DFT results

At the r²SCAN level, NbTaRuC (P-6m2, #187) (remark: doubtful) shows an electrical resistivity at 300 K of 58 μΩ·cm.

At the r²SCAN level, L12 Pt3In (Pm-3m) shows an electrical resistivity at 300 K of 22 μΩ·cm.

According to GGA-PBEsol, V2CGa (R-3m, #166) has an electrical resistivity at 300 K of 20 μΩ·cm.

At the GGA-PBEsol level, SrMgCu2Ge2 (P-3m1, #164) shows an electrical resistivity at 300 K of 18 μΩ·cm.

At the GGA-PBEsol level, Mo4Al3 (I4/mmm, #139) shows an electrical resistivity at 300 K of 58 μΩ·cm.

According to GGA-PBEsol, PtRu (R-3m) has an electrical resistivity at 300 K of 11 μΩ·cm.

At the r²SCAN level, Sc3S2 (R-3m, #166) (+2.4% uniaxial strain along [0001], other dimensions held) shows an electrical resistivity at 300 K of 93 μΩ·cm.

At the r²SCAN level, SrCaPtZn (F-43m) shows an electrical resistivity at 300 K of 20 μΩ·cm.